First-principles data

| formula | theory | remark | ΔH_diss(298 K) [kJ/mol] |
|---|---|---|---|
| the gas-phase reaction [IrCl(CO)2]2 → 2 IrCl(CO)2 | ωB97M(2)//PBE0-D3(BJ) | not checked against measurements | 262.2 |